Calculated properties

(-111) facet of monoclinic HfO2 hydroxylated to 2.3 terminal and 2.3 bridging OH sites per nm², band of the wag of CH2 bonded to Al and C (mixed with the rock of CH3 bonded to C; 2 modes per cell) at the reacting site after the step O-H* + AlEt3 → O-AlEt2* + C2H6, cell area 1.3 nm² by r²SCAN+rVV10 (remark: the product may have lower forms) -> contrib. of named motion to band 48 %
HCOO adsorbed on the Mo(110) surface with 2.3 preadsorbed acetylacetonate ligands per nm², 1.75 nm² cell, acac: acetylacetonate by optB88-vdW//rev-vdW-DF2 (remark: the same calculation in rev-vdW-DF2 missed its lab check on clean surfaces; the layer has a lower arrangement that the search missed; the clean surface's cell may differ in width) -> change in adsorption energy relative to the clean surface (positive = weaker binding) 0.56 eV
As_Ga near the Al2O3/cation-terminated In0.5Ga0.5As(001) interface, 0.6 Å from interface 1 toward the In0.5Ga0.5As bulk, top cation-terminated (001) In0.5Ga0.5As/Al2O3 boundary, bonds to 2 As + 2 O by HSE06 (remark: one site in one model; a metastable level; not converged with the cell's size; this method missed its lab check) -> energy of the +2/+1 transition level relative to the valence-band edge of In0.5Ga0.5As 0.51 eV, depth of the (+2/+1) level below the In0.5Ga0.5As conduction band minimum 0.01 eV, +2/+1 CTL referenced to the VBM of amorphous Al2O3 2.88 eV, conduction band minimum of amorphous Al2O3 minus the (+2/+1) charge transition level 2.56 eV, energy of the +1/0 transition level relative to the valence-band edge of In0.5Ga0.5As 0.27 eV, depth of the (+1/0) level below the In0.5Ga0.5As conduction band minimum 0.25 eV
reaction Ru(acac)2* → Ru(acac)* + acac* on Al-terminated RuAl(100) precovered with 7.4 Al per nm², 1.61 nm² cell, acac: acetylacetonate by optB88-vdW//rev-vdW-DF2 (remark: the same calculation in rev-vdW-DF2 missed its lab check on clean surfaces' barriers; the clean surface was searched harder than the layer; it binds differently on the clean surface; the clean surface's cell may differ in width) -> transition-state energy relative to that on the clean surface, both referenced to the gas phase -0.46 eV
c-silicon, Cl_i, charge 0, spin 1/2, about C2 symmetry, nucleus: Si with 4 Si at 2.34 to 2.36 Å, 5.43 Å from the atom with the most spin, mean of 2 alike by DD-PBE0 on HSE06 geometries (remark: the cell is far too small for this state; sensitive to the k-mesh) -> Voronoi spin population of the atom 0.009 electrons
borosilicate glass with four B to 15 Si (modelled as Si30B8O72), one CO2 molecule by transition-state theory on r²SCAN on r²SCAN+rVV10 geometries (remark: not checked against measurements; the glass is a bond-switching model; may hold only below about 10^4 Pa; uncertain by an order of magnitude or more; a real film may be far more permeable) -> log10 P (P in mol m⁻¹ s⁻¹ Pa⁻¹, dilute gas, 25 °C, median of 5 cells) -34.9
CH2CO* on NiSi(010) (Ni/Si termination, cell with b < a < c) by RPBE//rev-vdW-DF2 (remark: the same calculation in rev-vdW-DF2 missed its lab check) -> Ead (negative = bound) -1.64 eV, energy of formation from CH4(g), H2O(g) and H2(g) 2.31 eV
individual palladium adatom on the surface of monolayer 1T-PtS2 by transition-state theory on r²SCAN+rVV10 (remark: this method missed its lab check on barriers; only a scale, as the barrier is under 3 kT) -> per-path rate constant for hopping in the lowest-barrier direction at 25 °C 1.1e+11 s⁻¹, per-path rate constant for hopping in the lowest-barrier direction at 100 °C 1.7e+11 s⁻¹, per-path rate constant for hopping in the lowest-barrier direction at 250 °C 2.8e+11 s⁻¹, per-path rate constant for hopping in the lowest-barrier direction at 400 °C 3.7e+11 s⁻¹
alpha-quartz SiO2 in P3221, F on O's site next to Sn on Si's site, net spin 1 μB at charge 0 and 0 μB at charge -1, in a metastable form at charge 0 by HSE06 (remark: it has rearranged away from the named sites) -> ΔQ (0/-1) 6.56 amu^½ Å, maximum displacement of any atom between the q = 0 and q = -1 geometries 0.71 Å
cubic diamond (carbon), In_C, total magnetization (μB): 1 for q = 0, 0 for q = -1 by r2SCAN (remark: such energies were too low in their lab check) -> Eem^vert (e⁻ capture, initial q = 0) 2.93 eV, Franck-Condon photoionization energy for electron release from charge -1 3.18 eV, vertical luminescence energy for valence-band hole capture, initial defect charge -1 1.18 eV, optical ionization energy (vertical) for hole detrapping from charge 0 1.43 eV
excess Ni atom in non-crystalline GeO2, most stable site in each amorphous cell, cell-averaged by r²SCAN+rVV10 on r²SCAN geometries (remark: not checked against measurements; a learned potential made the glass; charge or spin leaves the guest in some cells; an electronic state is unsure; inside a band) -> (2+/3+) level relative to the valence band maximum -0.75 eV
Cu in Fm-3m, randomly placed Ta atoms on Cu sites, 5.8 per 100 lattice sites by LDA on PBEsol geometries -> Fermi-level DOS per atom 0.39 states/(eV atom)
CoCp(CO)2 → H2O thermal ALD of Co on Co(0001), doses: 10 Pa for 2 s then 100 Pa for 10 s, with 5 s purges by a mean-field microkinetic model on optB88-vdW//rev-vdW-DF2 (worse than guessing on published processes) (remark: this model missed its lab check; the model has no sink for the precursor's carbon, so any that stays limits growth; self-limited growth, with solid Co3O4 favoured) -> net Co GPC at 300 °C 3.5 atoms/nm²
reaction Al(N(CH3)2)2(EtCp)* → Al(N(CH3)2)2* + (EtCp)* on Al/Co-terminated CoAl(110) by harmonic transition-state theory on r²SCAN+rVV10//rev-vdW-DF2 (remark: the same calculation in rev-vdW-DF2 missed its lab check on barriers; an adsorbate's ring lies on the surface, and has nearly left its metal; the energy of spin polarization is rev-vdW-DF2's; the slab's lower magnetic state isn't used) -> log10 of the forward rate constant in s⁻¹ at 200 °C 8.3, log10 of the forward rate constant in s⁻¹ at 300 °C 9.3, log10 of the forward rate constant in s⁻¹ at 400 °C 9.9
cyclo[CH2CH2CH2CHCHCH] surface species on platinum (111) by rev-vdW-DF2 -> Bader charge on the adsorbate (net) 0.14 e, work function change upon adsorption at one adsorbate per 1.29 nm² -0.94 eV, highest unscaled harmonic adsorbate frequency ω_max 2974 cm⁻¹
Al(C2H5)2Br(ads) → Al(C2H5)2(ads) + Br(ads) on Al-terminated D023-ZrAl3(110) by rev-vdW-DF2 (remark: a reactant or product has no intact minimum) -> transition-state Al–Br bond length for the bond being broken 3.02 Å, modulus of the imaginary harmonic frequency of the transition structure on a rigid slab 34 cm⁻¹, net Bader charge of the adsorbate at the transition state -1.15 e, zero-point energy correction to the forward activation energy 0.00 eV
3C-SiC in F-43m, Ca on C's site, charge +2, Ca relaxed off the site by HSE06 (remark: from a small supercell, whose images affect the defect strongly) -> minimum principal value of the onsite force-constant tensor Φii of the calcium atom 5.2 eV/Å², Ca self-force constant in the principal direction of intermediate stiffness 14.6 eV/Å², largest eigenvalue of the on-site force-constant matrix of Ca 23.6 eV/Å²
product complex of the gas-phase ligand exchange Cu(iPr-amd) + SiH2I2 → CuI + SiH2IN(C(CH3)(NCH(CH3)2))(CH(CH3)2), singlet; iPr-amd: N,N'-diisopropylacetamidinate by PBE0-D3(BJ)//ωB97X-D3(BJ) (remark: not checked against measurements) -> relative enthalpy ΔH at 298 K (isolated reactants taken as zero) -276.9 kJ/mol
amorphous In-Ga-Zn-O (In:Ga:Zn = 3:1:1), In atom (bonded to 5 O; 3.87 Å from the defect) at an O vacancy with one H 2.8 Å away (charge -1; as H on metal; the missing O was bonded to 3 In and 1 Ga; the metals nearest to the vacant site are Ga at 1.4 Å, In at 2.0 Å, In at 2.5 Å, In at 3.6 Å and Ga at 3.9 Å) by LAK on r²SCAN geometries (remark: such values missed their lab check, which had only other elements; a learned potential made the glass; metals trap two of the electrons, and in HSE06 such forms are almost never as stable as charge +1) -> ¹¹⁵In NQCC (C_Q) 324 MHz
trigonal tellurium, Cl_i by HSE06 (remark: an unsure finite-size correction; a charge may not be stable; a lower state may be missing; spin-orbit coupling matters here, and is left out; this method missed its lab check) -> (1-/1+) level's depth below the conduction band minimum 0.11 eV
wurtzite GaN with In on 16.7% of the cation sites, (0001) film at 0% biaxial strain, one quasi-random Ga40In8N48 cell, uniform polarization reversal through the layered hexagonal structure by r2SCAN (remark: the same calculation in r2SCAN+rVV10 missed its lab check; real films switch at far lower fields) -> Ec,int from the path's maximum slope, forward direction 43.4 MV/cm, Ec (intrinsic, max. path slope, backward) 43.4 MV/cm
surface reaction SiBrN(CH3)2_ads → N(CH3)2_ads + SiBr_ads on Mo5Si3(110), Si termination by optB88-vdW//rev-vdW-DF2 (remark: not checked against measurements) -> energy change of the surface reaction, each species adsorbed on its own -0.33 eV
hydroxylated (111) surface of bixbyite-type In2O3, bearing 3.4 bridging OH groups per square nanometre, reaction O-H* + InMe3 → O-InMe2* + CH4 (first ligand exchange), 1.78 nm² surface cell by HSE06-D3(BJ)//r²SCAN+rVV10 (remark: r2SCAN+rVV10 missed its lab check on barriers; the path ends above the lowest product, and the step's own rise may be far lower) -> overall energy barrier including desorption (largest rise from any state to a later one) 0.89 eV
iridium in Fm-3m, (111) cleavage through a layer of substitutional Al on Ir sites, Γ_Al = 3.91 nm⁻² (1 per 4 primitive 2D cells), cell charge q = 0, cleaved between atomic planes spaced by 2.22 Å by r2SCAN -> rigid decohesion energy at an opening of 0.25 Å 0.537 J/m², rigid decohesion energy at an opening of 0.45 Å 1.330 J/m², rigid decohesion energy at an opening of 0.65 Å 2.138 J/m², rigid decohesion energy at an opening of 0.9 Å 3.001 J/m², rigid decohesion energy at an opening of 1.4 Å 4.120 J/m², rigid decohesion energy at an opening of 2.2 Å 4.834 J/m²